| formula | system | theory | remark | result |
|---|---|---|---|---|
| an N dangling bond (backed by two Si) with added H near the interface of SiO2 on Si3N4 (model 2) | 1.2 Å into the amorphous Si3N4 from interface 2 | TASK | one site in one model; one charge is only metastable; a lower structure may be missing; the same calculation in HSE06 missed its lab check | defect level (+2/0) above EV of a-Si₃N₄ -1.39 eV; defect level (+1/0) above EV of a-Si₃N₄ -2.69 eV |
| gas-phase reaction SiH3(NiPr2) → SiH3 + NiPr2 | - | ωB97M-V//PBE0-D3(BJ) | not checked against measurements | bond dissociation enthalpy (BDE) at 298 K 371.4 kJ/mol; reaction free energy at 298 K and 1 bar 320 kJ/mol; reaction free energy at 500 K and 1 bar 284 kJ/mol; reaction free energy at 700 K and 1 bar 249 kJ/mol |